{"compound": "monoclinic HfO₂", "space_group": "P2₁/c", "system": "complex of N at the O position and Ti at the Hf position, net charge +2, electron spin 1/2, host O site with 3 bonds to Hf averaging 2.08 Å, symmetry close to C1", "method": "DD-PBE0 on HSE06 geometries", "net unpaired spin on all hafnium atoms combined [electrons]": 0.01, "net unpaired spin on all nitrogen atoms combined [electrons]": 0.79, "net unpaired spin on all oxygen atoms combined [electrons]": 0.23, "net unpaired spin on all titanium atoms combined [electrons]": -0.04}
{"compound": "(0001)-oriented wurtzite AlN between shorted (111)-oriented platinum electrodes", "system": "8 cation planes thick, fcc Pt strained to fit the film, abrupt single-domain model, with 1 N added for each outermost cation at its top interface, polarized away from the top interface, at the interface that the polarization points toward", "method": "r2SCAN+rVV10", "remark": "not checked against measurements; an electrode reconstructed", "d_int (last cation plane of the film to first plane of the electrode) [Å]": 2.36, "out-of-plane buckling of the electrode's atomic layer adjacent to the film [Å]": 0.11, "Bader charge per unit area of the electrode half nearer the interface [e/nm²]": -6.76, "average net Bader charge of the outermost N in the film [e]": -2.35, "furthest extent of the film's nitrogen beyond its last cation layer towards the electrode [Å]": -0.61}
{"compound": "threefold As with two Ga and one As neighbour, carrying a dangling bond, near the interface of Al₂O₃ on As-terminated GaAs(001)", "system": "1.6 Å into the GaAs from interface 2, the lower As-terminated (001) face of GaAs against Al2O3, total charge 0, reaction: As• + NH3 → As-NH2 + H", "method": "r²SCAN", "remark": "one path at one site in one model; the released atom ends up bonded, not free; an end point may not be fully relaxed; the bonds that change differ from those named; more than one step, with one saddle converged; not checked against measurements", "energy of the transition state relative to the final state [eV]": 1.00}
{"compound": "wurtzite AlN alloyed with Ca and Hf at 16.7% and 16.7% of the cation sites, respectively", "system": "biaxially strained (+3%) (0001) film, single Al₃₂Ca₈Hf₈N₄₈ SQS, coherent polarization reversal through the layered hexagonal phase", "method": "HSE06 on r2SCAN+rVV10 geometries", "calculated energy band gap (at the transition state) [eV]": 1.88}
{"compound": "an O vacancy with added S near the interface of monoclinic HfO2(001) on amorphous SiO2", "system": "0.2 Å into the monoclinic HfO2 from interface 1", "method": "HSE", "remark": "one site in one model; the defect moves or rebonds away from this site; includes a wider rearrangement of the stack; not checked against measurements", "S binding energy at fixed charge state q = +2 (free-atom reference, positive = bound) [eV]": 0.75, "S binding energy at fixed charge state q = +1 (free-atom reference, positive = bound) [eV]": 4.18, "binding energy (positive if bound) relative to a free S atom (Fermi level at the VBM of monoclinic HfO2) [eV]": 0.75}
{"compound": "Al₂MgO₄ spinel", "space_group": "Fd-3m", "system": "Nb at the Al position", "method": "HSE", "no-phonon line energy for electron trapping by the defect in charge state +2 [eV]": 3.90, "Franck-Condon shift d_FC for capture of an electron by a center of charge +2 [eV]": 1.23, "mean phonon energy ħω for electron capture at q = +2 [meV]": 90, "lower bound on the HR factor for electron capture at charge +2": 13.7, "classical energy barrier to non-radiative electron capture by the defect in charge state +2 [eV]": 1.46, "PL peak position for radiative electron capture by the +2 charge state [eV]": 2.68}
{"compound": "α-cristobalite SiO2(101) with 4.9 single silanols per nm²", "system": "band of the bend of OH bonded to Si (the higher in wavenumber of 2 such; one mode per cell) at the reacting site before the step In-O-H* + HfCl4 → In-O-HfCl3* + HCl (earlier: InMe3 binds at O-H and loses Me as CH4, then H2O replaces the grafted group's Me with OH, releasing CH4 (twice)), 1.6 nm² cell", "method": "GGA-PBEsol", "remark": "not checked against measurements", "integrated IR absorption intensity per cell, polarised along the surface normal [km/mol]": 28}
{"compound": "amorphous In₂O₃", "system": "In atom (bonded to 6 O at 2.11 to 2.39 Å), pristine, quenched model 5", "method": "HSE06 on r2SCAN geometries", "remark": "such values missed their lab check, which had only other elements; a learned potential made the glass", "¹¹⁵In C_Q [MHz]": -117}
{"compound": "gaseous TaCl3I", "system": "name: trichloroiodotantalum", "method": "binary-encounter-Bethe (BEB) theory on G0W0 levels//ωB97X-D3(BJ)", "remark": "not checked against measurements", "50 eV total electron ionisation (EI) cross-section [Å²]": 19.8, "70 eV total electron ionisation (EI) cross-section [Å²]": 20.2, "100 eV total electron ionisation (EI) cross-section [Å²]": 19.0, "200 eV total electron ionisation (EI) cross-section [Å²]": 14.4, "500 eV total electron ionisation (EI) cross-section [Å²]": 8.16, "1000 eV total electron ionisation (EI) cross-section [Å²]": 4.87}
{"compound": "Nb_2 cluster on β-Si₃N₄(10-10) with 4.5 NH₂ and 4.5 NH groups per nm²", "system": "minimum-energy surface-parallel geometry", "method": "r2SCAN+rVV10", "remark": "may include a change of the surface itself; the flat form isn't level", "shortest Nb-Nb distance in the cluster [Å]": 2.11, "nearest-neighbour distance to surface N [Å]": 2.33, "sum of the Bader charges of the cluster atoms [e]": 0.21, "Hirshfeld net spin population N↑ − N↓ of the cluster [μ_B]": 1.7, "adhesion energy from a single-point free-cluster reference at the supported geometry (positive if bound) [eV]": 2.31}
{"compound": "amorphous indium zinc oxide with an atomic In:Zn ratio of 5:1", "system": "In atom (bonded to 5 O; 3.31 Å from the defect) at interstitial H (charge +1; as a hydroxyl; nearest metals In at 2.6 Å, In at 2.8 Å, In at 2.9 Å, In at 2.9 Å and In at 3.1 Å)", "method": "LAK on r2SCAN geometries", "remark": "such values missed their lab check, which had only other elements; a learned potential made the glass", "¹¹⁵In C_Q [MHz]": 99}
{"compound": "amorphous gallium zinc oxide with an atomic Ga:Zn ratio of 1:1", "system": "O atom (bonded to 1 Ga and 3 Zn at 1.94 to 2.01 Å), pristine, quenched model 7", "method": "r²SCAN", "remark": "such values missed their lab check; a learned potential made the glass", "¹⁷O quadrupole coupling C_Q (eQV_zz/h) [MHz]": -2.56, "η_Q": 0.74}
{"compound": "polar orthorhombic (Pca21) Hf0.5Zr0.5O2 with Ga on 3.12% of the cation sites and P on 3.12% of the cation sites", "system": "stress-free, one quasi-random Hf15Zr15GaPO64 cell, uniform polarization reversal with oxygen crossing the cation planes, through Pbcm", "method": "GGA-PBEsol", "remark": "not checked against measurements", "energy barrier for polarization reversal [meV per formula unit]": 151.8, "energy of the switched state relative to the initial state, with the dopant sites unchanged [meV per formula unit]": 2.3, "spontaneous polarization P_s (half the switched charge along c) [μC/cm2]": 76.5}
{"compound": "amorphous Ga-Zn oxide (Ga:Zn = 1:2)", "system": "Zn atom (neighbours O at 1.93, 2.00 and 2.01 Å; H at 1.82 Å; nearest metal Ga at 2.92 Å; 1.56 Å from the defect) at an O vacancy holding one H (charge 0; as H on metal; the missing O was bonded to 2 Ga and 1 Zn; nearest metals Zn at 1.6 Å, Ga at 2.0 Å, Ga at 2.6 Å, Ga at 3.2 Å and Zn at 3.2 Å)", "method": "r²SCAN", "remark": "not checked against measurements; a learned potential made the glass; it may ionize in a larger cell; the isotropic part lacks core polarization; this form is never the stable one in HSE06", "a_iso(⁶⁷Zn) [MHz]": 22.0, "⁶⁷Zn hyperfine tensor eigenvalue closest to zero [MHz]": 21.2, "principal ⁶⁷Zn HFCC (middle in magnitude) [MHz]": 21.5, "⁶⁷Zn hyperfine tensor eigenvalue of greatest magnitude [MHz]": 23.4}
{"compound": "single N atom on free-standing graphene, V6 pore, 6 rim C–H terminations (one H per rim atom)", "system": "at the saddle point for passage through the sheet", "method": "HSE06-D3(BJ) on r2SCAN+rVV10 geometries", "remark": "bonds of the sheet break open", "M_tot (spin) [μ_B]": 1}
{"compound": "non-crystalline In–Ga–Zn oxide with [In]:[Ga]:[Zn] = 1:2:1", "system": "Ga atom (bonded to 6 O; 3.96 Å from the defect) at an O vacancy holding one H (charge +1; as H on metal; the missing O was bonded to 2 Ga and 1 Zn; nearest metals Ga at 1.7 Å, Zn at 2.2 Å, Ga at 2.9 Å, Ga at 3.0 Å and Zn at 3.3 Å)", "method": "LAK on r2SCAN geometries", "remark": "such values missed their lab check; a learned potential made the glass; includes a lasting rearrangement of the glass", "⁷¹Ga quadrupole coupling constant (C_Q) [MHz]": 12.4}
{"compound": "hydroxylated anatase TiO₂(001) at a terminal OH coverage of 4.7 nm⁻²", "system": "Hf atom (bonded to 4 F, and to 3 O of the surface) of intact adsorbed HfF4, adsorption density 0.78 nm⁻²", "method": "r2SCAN+rVV10", "remark": "the real surface's full reconstruction is left out", "minimum Hf–F bond length [Å]": 1.90, "length of the longest hafnium–fluorine bond [Å]": 2.17, "shortest adsorbate–surface Hf–O distance [Å]": 2.14, "longest Hf–O bond length to the surface [Å]": 2.21, "vertical offset Δz from the highest non-H atom of the pre-adsorption surface [Å]": 0.1}
{"compound": "gas-phase dissociative electron attachment e⁻ + Mg(iPr)2 → Mg(iPr) + iPr⁻", "method": "B2GP-PLYP-D3(BJ)//ωB97X-D3(BJ)", "remark": "not checked against measurements", "thermodynamic threshold (T = 0 K) [eV]": 2.34}
{"compound": "the reactant complex of the gas-phase ligand exchange MoF5 + SiH(CH3)3 → MoHF4 + SiF(CH3)3", "system": "doublet", "method": "ωB97M-V//ωB97X-D3(BJ)", "remark": "not checked against measurements", "H(298 K) − ΣH(free reactants, 298 K) [kJ mol⁻¹]": -50.3}
{"compound": "V_O carrying 2 extra H atoms near the SiO₂ interface with the polar faces of GaN", "system": "Ga-face (0001) GaN/a-SiO₂ interface 1, 2.5 Å into the SiO₂", "method": "TASK", "remark": "one site in one model; the passivant doesn't stay bonded at the defect; the defect moves or rebonds away from this site; the same calculation in HSE06 missed its lab check", "(+4/+2) charge transition level above the VBM of GaN [eV]": 0.60}
{"compound": "amorphous InGaZnO₄ generated with a cooling rate of 3 K/ps", "system": "O atom (neighbours Ga at 1.74 Å (which has 3 O), Zn at 1.95 Å (4 O), Zn at 2.00 Å (4 O); 3.03 Å from the defect) at an O vacancy (charge +2; the missing O was bonded to 1 In, 1 Ga and 1 Zn; nearest metals Zn at 2.2 Å, Ga at 2.5 Å, In at 2.7 Å, Ga at 3.2 Å and In at 3.4 Å)", "method": "LAK with a full core hole on r2SCAN geometries", "remark": "such values missed their lab check; a learned potential made the glass", "O K-edge XAS onset shift vs. the same atom in the defect-free structure [eV]": -1.43, "O K-edge XAS centroid shift vs. the same atom in the defect-free structure [eV]": -0.18}
{"compound": "INT1 for aqueous HF/H₃O⁺-mediated Ti–O cleavage in Ti(OH)F₂–OTi(OH)₃ (TiO₂ cluster model)", "system": "3 further explicit waters, etchant at 1 mol/L, its parts already together, a path on which the metal first binds the new group; at this point: with the bond whole and a new group other than water on the metal", "method": "ωB97M-V/SMD//B3LYP-D4", "WBI of the Ti–O bond to the leaving group": 0.78, "intrinsic atomic orbital (IAO) charge on the Ti center [e]": 1.61, "IAO charge on the leaving O [e]": -0.68}
{"compound": "amorphous indium gallium oxide with an atomic In:Ga ratio of 2:1", "system": "O atom (bonded to 2 In and 1 Ga; 3.75 Å from the defect) at interstitial H (charge +1; as a hydroxyl; nearest metals In at 2.4 Å, In at 2.4 Å, In at 2.7 Å, Ga at 2.7 Å and Ga at 2.9 Å)", "method": "r²SCAN", "remark": "not checked against measurements; a learned potential made the glass; without the cell's charged background, about 0.2 eV higher per unit of positive charge; with the core hole its sign may differ", "initial-state oxygen 1s core-electron binding energy minus its mean value in the film without defects [eV]": 0.19, "ΔE_B(O 1s, initial state) with respect to the same site in the defect-free cell [eV]": 0.11}
{"compound": "HCOOH* → CHOH* + O* on Mo(321) precovered with 3.0 (CH₃)₃CN/nm²", "system": "slab area 1.67 × 10⁻¹⁴ cm² per cell", "method": "harmonic transition-state theory on RPBE//rev-vdW-DF2", "remark": "the layer has a lower arrangement that the search missed; counts from the reactant's rearranged layer; the search may have missed a lower arrangement of the layer; any barrier to entering the layer is left out", "log₁₀ of the reaction probability per gas-surface collision at 300 °C, without blocking by the layer": -11.1}